{"compound": "film of SrAs(10-10) on RuSb2(010)", "method": "r2SCAN+rVV10", "ideal work of separation [J/m2]": 1.14, "shortest nearest-neighbour distance across the interface [Å]": 2.66, "dipole potential step across the interface [eV]": -2.27}
{"compound": "film of Yb(100) on LaRh(001)", "method": "r2SCAN+rVV10", "ideal work of separation [J/m2]": 2.05, "shortest nearest-neighbour distance across the interface [Å]": 2.77, "work function of Yb minus that of LaRh [eV]": -0.506}